Relaxed structures from a DFT study of these cases:
- the etch step (*Si)(*SiH)SiF2 + F(g) → (*Si)SiF3 + *SiH• (F• breaking the Si-Si chain bond; once the site has reacted with 1 HF) on Si(110), with one H on each top Si atom
- the etch step F(g) → F (on the site's neighbour Si), with the surface's Si-Si (the named bond) parted (the first reaction of F• near the Si-Si chain bond of (*Si)(*SiH)SiF2; once the site has reacted with 1 HF) on Si(110), with one H on each top Si atom

They can include metastable forms, forms that only their symmetry keeps from distorting, and reference structures, such as a clean host or a free molecule. Many lattices were held, and may come from another functional. Learned potentials proposed many of the starting structures, and made any amorphous part.

A slab (3 F, 24 H and 60 Si atoms, net moment 1 μB), relaxed in r2SCAN+rVV10 with the first 24 atoms held:
87
Lattice="11.531 0 0 0 10.8715 0 0 0 25" pbc="T T F"
H 0 0.874 6
H 3.844 0.874 6
H 7.687 0.874 6
H 1.922 3.203 6
H 5.766 3.203 6
H 9.609 3.203 6
H 0 6.309 6
H 3.844 6.309 6
H 7.687 6.309 6
H 1.922 8.639 6
H 5.766 8.639 6
H 9.609 8.639 6
Si 0 0 7.214
Si 3.844 0 7.214
Si 7.687 0 7.214
Si 1.922 4.077 7.214
Si 5.766 4.077 7.214
Si 9.609 4.077 7.214
Si 0 5.436 7.214
Si 3.844 5.436 7.214
Si 7.687 5.436 7.214
Si 1.922 9.513 7.214
Si 5.766 9.513 7.214
Si 9.609 9.513 7.214
Si 3.849 1.363 9.124
Si 7.687 1.362 9.128
Si 11.521 1.376 9.113
Si 1.924 2.715 9.12
Si 5.767 2.727 9.143
Si 9.6 2.727 9.129
Si 3.85 6.795 9.122
Si 7.687 6.782 9.149
Si 11.528 6.786 9.121
Si 1.916 8.144 9.116
Si 5.773 8.149 9.123
Si 9.611 8.144 9.124
Si 11.521 0.033 11.028
Si 1.929 4.077 11.031
Si 3.843 5.436 11.039
Si 11.53 5.422 11.033
Si 1.897 9.545 10.994
Si 5.779 9.515 11.031
Si 9.627 9.507 11.034
Si 3.842 10.853 11.021
Si 7.709 10.856 11.032
Si 5.767 4.073 11.089
Si 9.602 4.071 11.061
Si 7.686 5.431 11.093
Si 0.014 1.399 12.947
Si 5.777 2.597 12.935
Si 1.961 2.72 12.944
Si 0 6.794 12.93
Si 3.794 6.894 12.874
Si 1.87 8.211 12.902
Si 5.761 8.167 12.95
Si 3.833 1.294 12.956
Si 7.722 1.293 12.976
Si 9.597 2.726 12.99
Si 7.668 6.794 13.017
Si 9.613 8.149 12.952
Si 0.022 0.037 14.841
Si 1.974 4.093 14.843
H 5.16 5.105 14.804
Si 0.058 5.427 14.827
Si 3.685 5.666 14.825
Si 1.902 9.518 14.845
Si 9.674 9.526 14.85
Si 9.669 4.086 14.909
Si 5.768 9.485 14.878
Si 3.842 10.818 14.881
Si 7.715 10.784 14.887
Si 5.997 3.584 15.052
Si 8.099 5.821 15.137
H 8.934 6.886 15.753
F 7.187 2.928 15.92
F 4.793 3.164 16.037
H 0.077 6.295 16.043
H 1.854 8.614 16.033
H 7.74 0.707 16.141
H 3.816 0.815 16.091
H 0.015 0.895 16.063
H 9.785 3.245 16.131
H 1.991 3.275 16.088
H 3.691 6.497 16.059
H 5.761 8.577 16.065
H 9.778 8.737 16.108
F 6.953 5.727 16.302

A slab (3 F, 24 H and 60 Si atoms, net moment 1 μB), relaxed in r2SCAN+rVV10 with the first 24 atoms held:
87
Lattice="11.531 0 0 0 10.8715 0 0 0 22.5" pbc="T T F"
H 0 0.874 6
H 3.844 0.874 6
H 7.687 0.874 6
H 1.922 3.203 6
H 5.766 3.203 6
H 9.609 3.203 6
H 0 6.309 6
H 3.844 6.309 6
H 7.687 6.309 6
H 1.922 8.639 6
H 5.766 8.639 6
H 9.609 8.639 6
Si 0 0 7.214
Si 3.844 0 7.214
Si 7.687 0 7.214
Si 1.922 4.077 7.214
Si 5.766 4.077 7.214
Si 9.609 4.077 7.214
Si 0 5.436 7.214
Si 3.844 5.436 7.214
Si 7.687 5.436 7.214
Si 1.922 9.513 7.214
Si 5.766 9.513 7.214
Si 9.609 9.513 7.214
Si 3.85 1.36 9.134
Si 7.677 1.36 9.135
Si 11.522 1.375 9.109
Si 1.926 2.709 9.12
Si 9.598 2.715 9.118
Si 0.002 6.793 9.124
Si 3.851 6.787 9.127
Si 7.685 6.793 9.121
Si 1.929 8.154 9.122
Si 5.765 8.156 9.127
Si 9.609 8.151 9.121
Si 5.761 2.728 9.159
Si 11.518 0.024 11.019
Si 9.602 4.048 11.046
Si 1.927 4.05 11.044
Si -0.001 5.395 11.014
Si 3.839 5.415 11.038
Si 7.685 5.41 11.018
Si 5.763 9.527 11.038
Si 9.603 9.521 11.026
Si 1.911 9.569 10.999
Si 3.856 0.037 11.078
Si 7.684 0.01 11.062
Si 5.77 4.059 11.129
Si 7.652 6.772 12.906
Si 11.51 6.774 12.894
Si 3.757 6.884 12.856
Si 5.738 8.142 12.93
Si 9.599 8.113 12.903
Si 1.843 8.201 12.874
Si 0.021 1.347 12.96
Si 7.705 1.313 13.034
Si 3.889 1.37 13.047
Si 1.948 2.709 12.982
Si 9.622 2.682 12.968
Si 5.838 2.744 13.118
H 4.939 5.016 14.709
Si 7.799 5.473 14.832
Si 11.51 5.458 14.822
Si 3.596 5.679 14.823
Si 9.642 9.418 14.826
Si 1.893 9.477 14.827
Si 11.516 10.825 14.848
Si 1.881 4.106 14.868
Si 9.641 4.057 14.86
Si 5.757 9.44 14.87
Si 7.719 10.72 14.894
Si 3.832 10.777 14.897
Si 5.943 3.627 15.492
F 4.567 2.867 15.868
F 7.053 2.603 16.039
H 11.498 6.339 16.027
H 7.809 6.381 16.014
H 3.634 6.528 16.041
H 9.694 8.536 16.03
H 1.859 8.559 16.005
H 11.489 0.811 16.071
H 9.685 3.236 16.1
H 1.889 3.307 16.123
H 5.745 8.526 16.051
H 7.813 0.537 16.202
H 3.77 0.65 16.182
F 5.936 4.666 16.742

A slab (3 F, 24 H and 60 Si atoms, net moment 1 μB), relaxed in r2SCAN+rVV10 with the first 24 atoms held:
87
Lattice="11.531 0 0 0 10.8715 0 0 0 22.5" pbc="T T F"
H 0 0.874 6
H 3.844 0.874 6
H 7.687 0.874 6
H 1.922 3.203 6
H 5.766 3.203 6
H 9.609 3.203 6
H 0 6.309 6
H 3.844 6.309 6
H 7.687 6.309 6
H 1.922 8.639 6
H 5.766 8.639 6
H 9.609 8.639 6
Si 0 0 7.214
Si 3.844 0 7.214
Si 7.687 0 7.214
Si 1.922 4.077 7.214
Si 5.766 4.077 7.214
Si 9.609 4.077 7.214
Si 0 5.436 7.214
Si 3.844 5.436 7.214
Si 7.687 5.436 7.214
Si 1.922 9.513 7.214
Si 5.766 9.513 7.214
Si 9.609 9.513 7.214
Si 0.006 1.392 9.102
Si 3.846 1.361 9.125
Si 7.679 1.364 9.126
Si 1.934 2.728 9.124
Si 5.761 2.731 9.147
Si 9.601 2.723 9.124
Si 0 6.784 9.121
Si 7.684 6.79 9.136
Si 1.917 8.141 9.12
Si 5.762 8.142 9.121
Si 9.616 8.144 9.113
Si 3.846 6.78 9.155
Si 0.008 0.055 11.009
Si 1.927 4.077 11.048
Si 9.599 4.084 11.038
Si 0.002 5.429 11.04
Si 1.886 9.523 11.012
Si 5.758 9.492 11.037
Si 9.652 9.544 10.987
Si 3.826 10.834 11.011
Si 7.696 10.828 11.006
Si 5.761 4.083 11.095
Si 3.833 5.443 11.115
Si 7.686 5.439 11.07
Si 3.802 1.277 12.941
Si 7.721 1.254 12.945
Si 11.522 1.415 12.931
Si 5.769 2.539 12.889
Si 9.564 2.715 12.941
Si 7.711 6.872 12.934
Si 1.877 8.197 12.939
Si 9.64 8.19 12.886
Si 1.951 2.73 12.968
Si 3.798 6.843 13.024
Si 11.521 6.784 12.95
Si 5.745 8.153 12.971
Si 11.488 0.065 14.828
Si 11.495 5.359 14.82
Si 9.645 9.495 14.825
Si 1.846 9.578 14.847
Si 9.595 4.04 14.869
Si 1.906 4.069 14.89
F 5.849 5.018 14.897
Si 5.748 9.49 14.883
Si 3.817 10.817 14.874
Si 7.702 10.778 14.876
Si 5.79 3.43 15.011
Si 8.343 5.959 14.952
Si 3.242 5.962 15.143
H 2.209 6.918 15.606
F 4.527 3.115 15.916
H 11.464 0.924 16.05
F 6.989 3.028 15.964
H 9.715 8.613 16.029
H 3.807 0.804 16.089
H 7.748 0.753 16.098
H 1.838 3.208 16.104
H 9.615 3.23 16.117
H 11.472 6.191 16.06
H 5.74 8.595 16.081
H 1.754 8.809 16.118
H 4.248 5.976 16.228
H 7.628 6.323 16.204
